rev-vdW-DF2 gives Mo((CH3)3CN)2 adsorbed on Si-terminated hexagonal MoSi2(10-11) a d_min(Mo–Si), adsorbate Mo to surface Si of 2.38 Å, a shortest bond from adsorbate Mo to surface Mo of 2.70 Å, a d_min(N–Si), adsorbate N to surface Si of 1.74 Å, a d_min(N–Mo), adsorbate N to surface Mo of 2.27 Å, a longest C-C bond length in the adsorbate of 1.54 Å and a molybdenum–carbon bond length in the adsorbate of 2.63 Å.